DFT results

When BaSrZr2O6 in Amm2 (-0.5% biaxial strain in the (001) plane) is calculated with PBEsol (remark: doubtful), the hole mass (harmonic mean over directions) is 1.252 m_e.

We ran optB86b-vdW on monoclinic ordered Ge0.75Si0.25O2 in P2/m and found that its hole mass (harmonic mean over directions) is 1.299 m_e.

When monoclinic Bi1 Li6 O8 Sb1 in P2 is calculated with PBEsol (remark: doubtful), the hole mass (harmonic mean over directions) is 1.895 m_e.

We ran PBE+D3 on monoclinic ordered In0.2Ga0.6Al0.2As in C2 (C2 configuration, 50% heteroatomic pairs) and found that its hole mass (harmonic mean over directions) is 0.093 m_e.

We ran AM05 on cubic PbZrO3 (remark: doubtful) and found that its hole mass (harmonic mean over directions) is 1.572 m_e.

We ran PBE on rhombohedral Be3 Cd1 S2 Se2 in R3m and found that its hole mass (harmonic mean over directions) is 0.487 m_e.

We ran r2SCAN+rVV10 on orthorhombic Cd1 Pb3 S1 Te3 in Pmm2 and found that its hole mass (harmonic mean over directions) is 0.529 m_e.

We ran r2SCAN+D3(BJ) on In6TeSe2S3 in Cm (-3.6% uniaxial strain along [100], other dimensions held) and found that its hole mass (harmonic mean over directions) is 0.269 m_e.

When hexagonal Ag2 C1 O3 in P63/mmc (in the unit cell of Na2CO3) is calculated with PBE (remark: doubtful), the hole mass (harmonic mean over directions) is 1.486 m_e.

We ran SCAN on orthorhombic O9 Pb3 Sn1 Ti2 in Pmm2 (remark: doubtful) and found that its hole mass (harmonic mean over directions) is 0.572 m_e.

When CuScCl2Br2 in Cm is calculated with LDA (remark: doubtful), the hole mass (harmonic mean over directions) is 1.698 m_e.

When rhombohedral ordered AgTa0.5Nb0.5O3 in R3 (ε_biax = +2.4% in the (11-20) plane, all other strains zero) is calculated with r2SCAN (remark: doubtful), the hole mass (harmonic mean over directions) is 2.020 m_e.